First-principles data

| Compound | Case | Theory | Remark | Result |
|---|---|---|---|---|
| HF2⁻ attack, with NH4⁺, on the Si-Si bond of SiH2-Si in water, at an edge site of a ten-atom Si cluster capped with H that models a Si(100) surface | explicit solvation by 3 extra waters, 1 molar etchant in preassociated form, associative channel | ωB97M-V/C-PCM//B3LYP-D4 | this method missed its lab check; the change with temperature is unreliable; rough, as its top isn't a saddle; B3LYP-D4 and ωB97M-V disagree, so the saddle may be misplaced | log10 k (Eyring, per bond, k in s⁻¹, 80 °C, 1 M preassociated etchant) -4.2 |
| aqueous-phase reaction In(NH2)2(NH3)-NHIn(NH2)2(NH3) + H2O2 breaking the In-N bond but not the O-O bond of H2O2 (cluster model of InN) | extra explicit waters: 3, etchant: 1 M, path: new group binds to the metal first | ωB97M-V/C-PCM//B3LYP-D4 | this method missed its lab check; the change with temperature is unreliable; the metal has fewer neighbors than in many solids, so may react far more easily than its film; the metal may hold too few waters; ωB97M-V's barriers on metals are below measured ones; forms with a further bridge, which can be much lower, were left out | log10 of the per-bond transition state theory rate in s⁻¹ at 80 °C in 1 M etchant 5.7 |
| the aqueous cleavage of the In-N bond of In(NH2)2(NH3)-NHIn(NH2)2(NH3) (a cluster model of InN) by HF | 3 further explicit waters, etchant at 1 mol/L, a path on which the metal first binds the new group | ωB97M-V/C-PCM//B3LYP-D4 | this method missed its lab check; the change with temperature is unreliable; the metal has fewer neighbors than in many solids, so may react far more easily than its film; the metal may hold too few waters; ωB97M-V's barriers on metals are below measured ones; forms with a further bridge, which can be much lower, were left out | log10 of the per-bond transition state theory rate in s⁻¹ at 80 °C in 1 M etchant 6.1 |
| aqueous-phase scission of the aluminum–nitrogen bond in Al(NH2)2(NH3)-NHAl(NH2)2(NH3) (a molecular model for AlN) by H3PO4 | extra explicit waters: 3, etchant: 1 M, path: new group binds to the metal first | ωB97M-V/C-PCM//B3LYP-D4 | this method missed its lab check; the change with temperature is unreliable; the metal has fewer neighbors than in many solids, so may react far more easily than its film; the metal may hold too few waters; ωB97M-V's barriers on metals are below measured ones; forms with a further bridge, which can be much lower, were left out | log10 of the per-bond transition state theory rate in s⁻¹ at 80 °C in 1 M etchant 5.9; log10 of the per-bond transition state theory rate in s⁻¹ at 160 °C in 1 M etchant 7.3 |
| the aqueous cleavage of the In-As bond of In(OH)2(H2O)-AsH2 (a cluster model of InAs) by HF | 2 further explicit waters, etchant at 1 mol/L, a path on which the metal first binds the new group | LC-ωPBE-D3(BJ)/SMD//B3LYP-D4 | this method missed its lab check; the change with temperature is unreliable; the metal has fewer neighbors than in many solids, so may react far more easily than its film; the metal may hold too few waters; ωB97M-V's barriers on metals are below measured ones | log10 of the per-bond transition state theory rate in s⁻¹ at 80 °C in 1 M etchant 0.3 |
| aqueous cleavage of the Sn-O bond of Sn(OH)3-OIn(OH)2(H2O) (a cluster model of an oxide of In, Ga, Zn or Sn, such as IGZO or ITO) by HF with H3O⁺ | 3 additional explicit water molecules, 1 M preassociated etchant, incoming ligand binds to the metal first | ωB97M-V/C-PCM//B3LYP-D4 | this method missed its lab check; the change with temperature is unreliable; the metal has fewer neighbors than in many solids, so may react far more easily than its film; the metal may hold too few waters; ωB97M-V's barriers on metals are below measured ones; forms with a further bridge, which can be much lower, were left out | log10 k (Eyring, per bond, k in s⁻¹, 80 °C, 1 M preassociated etchant) 5.1 |
| aqueous-phase scission of the scandium–nitrogen bond in ScCl2(H2O)-NHSc(OH)2(H2O) (a molecular model for ScN) by H3PO4 | extra explicit waters: 3, etchant: 1 M, path: new group binds to the metal first | r2SCAN-D4/SMD//B3LYP-D4 | this method missed its lab check; the change with temperature is unreliable; rough, as its top isn't a saddle; the metal has fewer neighbors than in many solids, so may react far more easily than its film; the metal may hold too few waters; ωB97M-V's barriers on metals are below measured ones; forms with a further bridge, which can be much lower, were left out | log10 of the per-bond transition state theory rate in s⁻¹ at 80 °C in 1 M etchant 2.8; log10 of the per-bond transition state theory rate in s⁻¹ at 160 °C in 1 M etchant 4.7 |
| SiH3-SiH3 as a silicon cluster model, Si-Si bond oxidized by H2O2(aq) | reactants plus 4 explicit H2O, etchant conc. 1 M, multistep oxidative route | LC-ωPBE-D3(BJ)/SMD//B3LYP-D4 | this method missed its lab check; the change with temperature is unreliable | log10 of the per-bond transition state theory rate in s⁻¹ at 80 °C in 1 M etchant -10.0 |